First-principles data

1. GeO₈Si₃ in C2: DFT (PBEsol) average distance from Si to its 4 nearest neighbors 1.623 angstrom, average distance from Ge to its 4 nearest neighbors 1.742 angstrom
2. Ge₂LaScSi₂ in P2: DFT (PBE) cell volume per atom 21 Å³/atom